crystal & symmetry & system & method & remark & electron affinity [eV] \\
\hline
In2Sb2Se3Te3 & Cm & sheet, 2 layers & PBE+D3(BJ) & doubtful & 4.99 \\